Simulation summary

Calculations on gaseous PdF4 (name: palladium tetrafluoride) with r²SCAN-D4//ωB97X-D3(BJ) (remark: not checked against measurements) yield a vertical electron affinity of 4.93 eV, an adiabatic electron affinity (AEA) of 5.48 eV and a vertical detachment energy of the anion of 5.42 eV.
With B2GP-PLYP-D3(BJ)//ωB97X-D3(BJ), we obtain for gaseous Ni(PF3)3 (name: tris(trifluorophosphine)nickel) (remark: not checked against measurements) a vertical electron affinity of 1.42 eV, an adiabatic electron affinity (AEA) of 1.84 eV and a vertical detachment energy of the anion of 2.33 eV.
With B2GP-PLYP-D3(BJ)//ωB97X-D3(BJ), we obtain for gaseous Co(CO)2 (name: dicarbonylcobalt) (remark: not checked against measurements; the double hybrid and the other functionals disagree; spin-contaminated) a vertical electron affinity of -0.65 eV.
Calculations on gaseous ReO3Cl (name: chlorotrioxorhenium) with ωB97M-V//ωB97X-D3(BJ) (remark: not checked against measurements; unsure, as CCSD(T) disagrees) yield a vertical electron affinity of 1.68 eV and a vertical detachment energy of the anion of 2.77 eV.
With ωB97M-V//ωB97X-D3(BJ), we obtain for gaseous Ir(PF3) (name: (trifluorophosphine)iridium) (remark: not checked against measurements; unsure, as CCSD(T) disagrees; includes a large, rough spin-orbit shift) a vertical electron affinity of 0.73 eV.
With CCSD(T)//ωB97X-D3(BJ), we obtain for gaseous CHCl (name: chloromethylene) (remark: not checked against measurements; a ground state's spin is unsure; spin-contaminated) a vertical electron affinity of 0.91 eV.
Calculations on gaseous ReS2 (name: rhenium disulfide) with B2GP-PLYP-D3(BJ)//ωB97X-D3(BJ) (remark: not checked against measurements) yield a vertical electron affinity of 2.55 eV, an adiabatic electron affinity (AEA) of 2.57 eV and a vertical detachment energy of the anion of 2.74 eV.
With PBE0-D3(BJ)//ωB97X-D3(BJ), we obtain for gaseous GeH2I2 (name: diiodogermane) (remark: not checked against measurements; probably a little low, as the bonds to iodine come out too short) a vertical electron affinity of 0.45 eV and a vertical detachment energy of the anion of 2.77 eV.
With PBE0-D3(BJ)//ωB97X-D3(BJ), we obtain for gaseous NiI(NH2) (name: amidoiodonickel) (remark: not checked against measurements; probably a little low, as the bonds to iodine come out too short) a vertical electron affinity of 2.02 eV and a vertical detachment energy of the anion of 2.09 eV.
With ωB97M-V//ωB97X-D3(BJ), we obtain for gaseous Ni(OAc) (name: (acetato)nickel) (remark: not checked against measurements; the double hybrid and the other functionals disagree) a vertical electron affinity of 0.64 eV.
Calculations on gaseous PtMe (name: methylplatinum) with r²SCAN-D4//ωB97X-D3(BJ) (remark: not checked against measurements; includes a large, rough spin-orbit shift) yield a vertical electron affinity of 1.58 eV, an adiabatic electron affinity (AEA) of 1.62 eV and a vertical detachment energy of the anion of 1.60 eV.
With PBE0-D3(BJ)//ωB97X-D3(BJ), we obtain for gaseous AlFBr2 (name: dibromofluoroaluminium) (remark: not checked against measurements) a vertical electron affinity of 0.35 eV, an adiabatic electron affinity (AEA) of 1.47 eV and a vertical detachment energy of the anion of 2.66 eV.